Calculations on Al on Zn's site next to N on O's site in InGaZnO4 [P2/m] (with its cations ordered, in its lowest form at each charge) with HSE06 (remark: not checked against measurements) yield a relaxation volume (charge +1, Fermi level at the valence band top) of -0.5 Å³ and a relaxation volume (charge +1, Fermi level at the conduction band bottom) of 3.1 Å³.
Calculations on the band of the Si-H stretch of SiH bonded to Si (one mode per cell) at the reacting site after the step Si2H5* → SiH* + SiH4(g) (at two bonded surface atoms (Si-Si2H5 and Si-H)) on otherwise H-terminated Si(110) (1.3 nm² cell) with PBEsol (remark: not checked against measurements; the product may have lower forms; rough, from few k-points) yield an infrared intensity (per cell, summed over both in-plane directions) of 230 km/mol.
With HSE06 on r²SCAN+rVV10 geometries, we obtain for wurtzite-structure AlN with an overall cation-site Sc fraction of 50% and the dopants filling adjacent cation layers along c in turn (stress-free, Al24Sc24N48 cell, uniform polarization reversal through the layered hexagonal structure) a theoretical band gap (at the transition state) of 4.00 eV.
With HSE06, we obtain for Al on Si's site next to Al on Si's site in alpha-quartz SiO2 [P3221] (charge -1, spin 1/2, about C1 symmetry, nucleus: Si with 4 O at 1.58 to 1.62 Å, 3.92 Å from the atom with the most spin) (remark: the isotropic part lacks core polarization) a principal ²⁹Si hyperfine value (smallest in size) of 0.21 MHz, a principal ²⁹Si hyperfine value (middle in size) of 1.27 MHz and a principal ²⁹Si hyperfine value (largest in size) of 1.53 MHz.
Calculations on the P21/c monoclinic phase of Hf$_{0.5}$Zr$_{0.5}$O$_2$ with Ca dopants on 6.25% of cation sites and W co-dopants on 6.25% (stress-free, one quasi-random Hf14Zr14Ca2W2O64 cell) with LDA yield a mean static permittivity (at fixed strain) of 19.5, a lowest principal static permittivity (at fixed strain) of 15.9, a middle principal static permittivity (at fixed strain) of 20.5 and a highest principal static permittivity (at fixed strain) of 22.1.
With RPBE//r²SCAN+rVV10, we obtain for the reaction SiH3CH3(g) → SiH2CH3* + H* (dissociative adsorption) at the two atoms of one dimer (bare Si and bare Si) on clean 2×1-reconstructed Si(001) surface with one Sb impurity just beneath the reaction site (2.36 nm² cell) (remark: r2SCAN+rVV10 missed its lab check on barriers) an activation barrier (from the adsorbed state) of 0.40 eV, a transition-state energy (relative to the separated reactants) of 0.37 eV and a reverse barrier of 1.87 eV.
Calculations on the gas-phase dissociative electron attachment e⁻ + ZnMe(OiPr) → Zn(OiPr)⁻ + CH3 with CCSD(T)//ωB97X-D3(BJ) (remark: not checked against measurements) yield a thermochemical threshold energy at 0 K of 1.55 eV.
Calculations on gaseous WMe3 (name: trimethyltungsten) with B2GP-PLYP-D3(BJ)//ωB97X-D3(BJ) (remark: not checked against measurements) yield a vertical ionization energy of 7.11 eV, a vertical electron affinity of 0.11 eV, an adiabatic electron affinity of 0.16 eV and an anion vertical detachment energy of 0.15 eV.